Within RPBE ΔSCF on r²SCAN+rVV10 geometries, a surface W atom (bonded to 2 O and 10 W, and to O of the adsorbate; 1.1 Å below the adsorbate-free surface's top heavy atom) beside the adsorbed product of the step H2O → OH* + H* (H2O dissociates at a bond to H) on W(110), with half a layer of O in threefold hollows (2×1) (coverage 0.88 per nm²) (remark: its lab check passed, but had no case like this; the product may have lower forms) is found to have a W 4f7/2 core-level binding energy relative to EF (calibrated against one experimental peak) of 31.90 eV and a binding energy offset of the tungsten 4f7/2 photoemission peak from the substrate's own peak of 0.51 eV.